At the HSE level, a P-on-C substitution complexed with a Sc-on-Si substitution in 4H-carborundum (4H polytype, charge +1, spin 1/2, on the quasi-cubic site of C and the quasi-cubic site of Si, about Cs symmetry, nucleus: Si with 4 C at 1.87 to 1.89 Å, 4.48 Å from the atom with the most spin, mean of 2 alike) (remark: the isotropic part lacks core polarization) shows a ²⁹Si Fermi contact term of -6.04 MHz and an A_dip(²⁹Si) (A∥ = A_iso + 2A_dip) of -2.52 MHz. At the r²SCAN on HSE06 geometries level, an Al-on-Si substitution complexed with a Ti-on-Hf substitution in zircon-type hafnium orthosilicate (charge +2, spin 3/2, about C1 symmetry, nucleus: Si with 4 O at 1.60 to 1.66 Å, 3.52 Å from the atom with the most spin) (remark: the isotropic part lacks core polarization) shows a ²⁹Si Fermi contact term of 12.7 MHz and an A_dip(²⁹Si) (A∥ = A_iso + 2A_dip) of -0.23 MHz. At the r²SCAN on HSE06 geometries level, a P-on-Si substitution complexed with a P-on-Si substitution in sinoite (disilicon dinitride oxide) (charge -1, spin 1/2, about C1 symmetry, nucleus: Si with 1 O at 1.62 Å and 3 N at 1.71 to 1.74 Å, 2.63 Å from the atom with the most spin) (remark: this charge is never the stable one; the isotropic part lacks core polarization) shows a ²⁹Si Fermi contact term of -10.6 MHz and an A_dip(²⁹Si) (A∥ = A_iso + 2A_dip) of -1.34 MHz. At the DD-PBE0 on HSE06 geometries level, a Tc-on-Si substitution in β-trisilicon tetranitride in P6_3/m, no. 176 (charge -2, spin 1/2, about C1 symmetry, nucleus: Si with 4 N at 1.64 to 1.77 Å, 2.94 Å from the atom with the most spin) (remark: the isotropic part lacks core polarization) shows a ²⁹Si Fermi contact term of -17.6 MHz and an A_dip(²⁹Si) (A∥ = A_iso + 2A_dip) of -1.31 MHz. At the r²SCAN on HSE06 geometries level, an Au substitutional complexed with interstitial Cr in elemental silicon-I (charge 0, spin 3/2, about C3v symmetry, nucleus: Si with 4 Si at 2.36 to 2.42 Å and 1 Cr at 2.75 Å, 2.75 Å from the atom with the most spin, mean of 3 alike) (remark: may be spin-contaminated; sensitive to the k-mesh; the isotropic part lacks core polarization) shows a ²⁹Si Fermi contact term of 2.75 MHz and an A_dip(²⁹Si) (A∥ = A_iso + 2A_dip) of -2.22 MHz. According to DD-PBE0 on HSE06 geometries, a N-on-O substitution complexed with a Si-on-Hf substitution in ordered Hf0.5Zr0.5O2 in Pc, no. 7 (polar orthorhombic phase, Hf and Zr in alternate (001) planes, charge +2, spin 1/2, on the O site with 2 Hf and 2 Zr at a mean 2.19 Å, about C1 symmetry, nucleus: Si with 3 O at 1.64 to 1.66 Å and 1 N at 1.81 Å, part of the defect, 1.81 Å from the atom with the most spin) (remark: the isotropic part lacks core polarization) has a ²⁹Si Fermi contact term of 25.7 MHz and an A_dip(²⁹Si) (A∥ = A_iso + 2A_dip) of 0.69 MHz. At the HSE level, a Ni-on-Si substitution in zinc-blende Si0.5Ge0.5 in F-43m, no. 216 (an ordered alloy, charge +1, spin 1/2, about C3v symmetry, nucleus: Si with 4 Ge at 2.40 to 2.41 Å, 3.91 Å from the atom with the most spin, mean of 3 alike) (remark: sensitive to the k-mesh; rough, as it's sensitive to the k-mesh; the isotropic part lacks core polarization) shows a ²⁹Si Fermi contact term of -7.96 MHz and an A_dip(²⁹Si) (A∥ = A_iso + 2A_dip) of -2.17 MHz. At the r²SCAN on HSE06 geometries level, an Al-on-Si substitution complexed with interstitial Na in alpha-quartz silicon dioxide in P3_221, no. 154 (charge +1, spin 1/2, about C1 symmetry, nucleus: Si with 4 O at 1.59 to 1.68 Å, 1.68 Å from the atom with the most spin) (remark: HSE06, which gave the structure, may spread the hole too far; the isotropic part lacks core polarization) shows a ²⁹Si Fermi contact term of 24.1 MHz and an A_dip(²⁹Si) (A∥ = A_iso + 2A_dip) of -0.43 MHz. According to HSE, Si on Hf's site next to Ta on Hf's site in monoclinic HfO2 in P21/c (charge 0, spin 1/2, about C1 symmetry, nucleus: Si with 3 O at 1.67 to 1.70 Å, part of the defect and with the most spin) (remark: the isotropic part lacks core polarization) has a ²⁹Si Fermi contact term of -1712 MHz and an A_dip(²⁹Si) (A∥ = A_iso + 2A_dip) of -59.8 MHz. At the r²SCAN on HSE06 geometries level, a vacancy of Zr in ZrSiO4 in I41/amd (charge -1, spin 1/2, about C1 symmetry, nucleus: Si with 4 O at 1.63 Å, 3.47 Å from the atom with the most spin) (remark: this charge is never the stable one; the state is in doubt; the isotropic part lacks core polarization) shows a ²⁹Si Fermi contact term of 1.50 MHz and an A_dip(²⁹Si) (A∥ = A_iso + 2A_dip) of -0.35 MHz.